First-principles data

PET-OMAD-S+D3(BJ) (machine-learned potential) gives orthorhombic LiMgN an atomic volume of 10 Å3/atom.